Simulation summary

We ran RPBE//rev-vdW-DF2 on the reaction Cu(dmap)2* → Cu(dmap)* + dmap* on Al-terminated θ-CuAl2(001) (dmap: 1-dimethylamino-2-propoxide) (remark: the saddle has no imaginary mode on a rigid slab) and found that its activation barrier from the adsorbed reactant is 0.19 eV and its energy of the transition state relative to the gas-phase reactant is -2.50 eV. We ran r2SCAN+rVV10//rev-vdW-DF2 on the surface reaction CH₃NC(CH₃)NCH₂_ads → CH₃NC(CH₃)NCH_ads + H_ads on RhAl(110), Al/Rh termination (remark: the same calculation in rev-vdW-DF2 missed its lab check) and found that its activation barrier from the adsorbed reactant is 0.69 eV and its energy of the transition state relative to the gas-phase reactant is -2.17 eV. We ran rev-vdW-DF2 on HCl(ads) → Cl(ads) + H(ads) over Rh(111) at 7.9 nm⁻² CO precoverage (A = 1.01 nm²) (remark: this method missed its lab check on clean surfaces' barriers) and found that its activation barrier from the adsorbed reactant is 0.17 eV and its reverse activation barrier from the separately adsorbed products is 0.91 eV. We ran r2SCAN+rVV10//rev-vdW-DF2 on SiBrCH₃* → SiCH₃* + Br* on the Si-terminated tetragonal WSi₂(112) surface (remark: the same calculation in rev-vdW-DF2 missed its lab check) and found that its activation barrier from the adsorbed reactant is 0.25 eV. When SiBr₂N(CH₃)₂* → SiBrN(CH₃)₂* + Br* on the Si-terminated C54-TiSi₂(111) surface is calculated with r2SCAN+rVV10//rev-vdW-DF2 (remark: the same calculation in rev-vdW-DF2 missed its lab check), the activation barrier from the adsorbed reactant is 0.59 eV. We ran RPBE//rev-vdW-DF2 on MoF₂* dissociation to MoF* + F* on I/Mo(110) with 6.2 I atoms/nm² (A = 1.12 nm²) (remark: the saddle has no imaginary mode on a rigid slab) and found that its activation barrier from the adsorbed reactant is 0.54 eV, its reverse activation barrier from the separately adsorbed products is 0.66 eV and its energy of the transition state less that on the clean surface, both relative to the gas is 1.22 eV. When the surface reaction SiH₃SiH₂(a) → SiH₃(a) + SiH₂(a) over Si-terminated IrSi(011) (axes b < a < c) is calculated with r2SCAN+rVV10//rev-vdW-DF2 (remark: the same calculation in rev-vdW-DF2 missed its lab check; an adsorbate has partly split; further bonds break past the saddle), the activation barrier from the adsorbed reactant is 0.70 eV. We ran rev-vdW-DF2 on the reaction Pt(CH2CHCH2)* → Pt(CH2CHCH)* + H* on Pt(111) (remark: this method missed its lab check; the barrier may be too low, as DFT didn't follow the whole path) and found that its activation barrier from the adsorbed reactant is 0.68 eV. We ran rev-vdW-DF2 on the reaction CH3CHC(O)CHCHCHC* → CH3CHC(O)CCHCHC* + H* on Ir(111) (remark: this method missed its lab check) and found that its activation barrier from the adsorbed reactant is 0.78 eV. We ran rev-vdW-DF2 on the reaction SiCH3* → CH3* + Si* on Si-terminated tetragonal MoSi2(112) (remark: this method missed its lab check; the surface itself rearranges) and found that its activation barrier from the adsorbed reactant is 1.03 eV. When the reaction CH2NHC* → CHNHC* + H* on Ni(111) is calculated with RPBE//rev-vdW-DF2, the activation barrier from the adsorbed reactant is 0.86 eV. We ran rev-vdW-DF2 on the bond scission of adsorbed COH that gives CO* and H* on tungsten (110) (remark: this method missed its lab check) and found that its activation barrier from the adsorbed reactant is 0.99 eV. When the bond scission of adsorbed AlH₂ that gives AlH* and H* on ruthenium (0001) is calculated with r2SCAN+rVV10//rev-vdW-DF2 (remark: the same calculation in rev-vdW-DF2 missed its lab check), the activation barrier from the adsorbed reactant is 0.08 eV. When the reaction Mo(CH3C(CH2)(CH3)N)((CH3)3CN)* → Mo((CH3)3CN)* + CH3C(CH2)(CH3)N* on Si-terminated Mo3Si(110) is calculated with optB88-vdW//rev-vdW-DF2 (remark: the same calculation in rev-vdW-DF2 missed its lab check), the activation barrier from the adsorbed reactant is 0.92 eV. When AlFI₂(ads) → AlFI(ads) + I(ads) on Al-terminated γ-TiAl(110) is calculated with rev-vdW-DF2 (remark: this method missed its lab check), the activation barrier from the adsorbed reactant is 0.16 eV and the energy of the transition state relative to the gas-phase reactant is -2.19 eV. We ran RPBE//rev-vdW-DF2 on the reaction AlH3(N(CH3)3)* → AlH3* + N(CH3)3* on Al/Ni-terminated NiAl(110) precovered with 2.4 acac per nm² (1.64 nm² cell, acac: acetylacetonate) and found that its activation barrier from the adsorbed reactant is 0.12 eV and its energy of the transition state relative to the gas-phase reactant is 0.21 eV. When the reaction C2H6* → C2H5* + H* on Si-terminated ZrSi2(021) (axes c < a < b) is calculated with r2SCAN+rVV10//rev-vdW-DF2 (remark: the same calculation in rev-vdW-DF2 missed its lab check; the barrier may be too low, as DFT didn't follow the whole path), the activation barrier from the adsorbed reactant is 1.25 eV and the energy of the transition state relative to the gas-phase reactant is 1.04 eV. When the reaction chain-C6* → CCCC* + C2* on Si-terminated MnP-type RhSi(011) (axes b < a < c) (chain-C6: a chain of bare carbon atoms) is calculated with RPBE//rev-vdW-DF2, the activation barrier from the adsorbed reactant is 1.99 eV. When the surface dissociation step TiI₄* + * → TiI₃* + I* on Si/Ti-terminated Ti₅Si₃(0001) is calculated with RPBE//rev-vdW-DF2 (remark: its magnetic state may differ from rev-vdW-DF2's; the program warned about an electronic state; the barrier may be far too high, as the path may not begin at the reactant's lowest pose; it probably has a faster way to split), the activation barrier from the adsorbed reactant is 0.37 eV and the energy of the transition state relative to the gas-phase reactant is -1.29 eV. When SiCl₂I₂_ads → SiClI₂_ads + Cl_ads on silicon-terminated CoSi₂(111) is calculated with r2SCAN+rVV10//rev-vdW-DF2 (remark: the same calculation in rev-vdW-DF2 missed its lab check), the activation barrier from the adsorbed reactant is 1.17 eV and the energy of the transition state relative to the gas-phase reactant is 0.59 eV. We ran rev-vdW-DF2 on the decomposition of surface-bound SiCl₃OCH₃ to surface-bound CH₃O and SiCl₃ on silicon-terminated TaSi₂(101̄2) (remark: this method missed its lab check; DFT didn't follow the whole path) and found that its activation barrier from the adsorbed reactant is 0.42 eV and its energy of the transition state relative to the gas-phase reactant is -0.09 eV. We ran r2SCAN+rVV10//rev-vdW-DF2 on the dissociation of cyclo[C(CH₃)(SiCl₃)CHCHCHCH]* into cyclo[C(CH₃)(SiCl₂)CHCHCHCH]* and Cl* on the Si-terminated PtSi(011) surface (axes b < a < c) (remark: the same calculation in rev-vdW-DF2 missed its lab check) and found that its activation barrier from the adsorbed reactant is 1.41 eV and its energy of the transition state relative to the gas-phase reactant is -0.80 eV. We ran rev-vdW-DF2 on the transfer of one iodine atom from adsorbed CH₃I to the Mo/N-terminated β-Mo₂N(001) surface to leave adsorbed CH₃ (remark: this method missed its lab check) and found that its activation barrier from the adsorbed reactant is 0.24 eV and its energy of the transition state relative to the gas-phase reactant is -0.91 eV. We ran rev-vdW-DF2 on the surface reaction CH₃CCH_ads → CH₂CCH_ads + H_ads on TiN(100), N/Ti termination (remark: this method missed its lab check) and found that its activation barrier from the adsorbed reactant is 1.07 eV and its energy of the transition state relative to the gas-phase reactant is 0.44 eV.